Calculations on VInF3 [Pm-3m, no. 221] with PBEsol+U yield a net magnetization of 0.00 μ_B/atom.
With r2SCAN, we obtain for Ca2Ag8ZnHg [P-6m2, no. 187] a cell volume per atom of 20.8 Å³ per atom.
Calculations on ordered Mg0.25Zn0.75Te [R3m, no. 160] with PBEsol yield a cell volume per atom of 29.2 Å³ per atom.
With PBEsol, we obtain for 15R-silicon carbide (-1.6% uniaxial strain parallel to [11-20]) a frequency of the lowest Γ-point optical mode (negative values denote imaginary frequencies) of 159.7 cm⁻¹.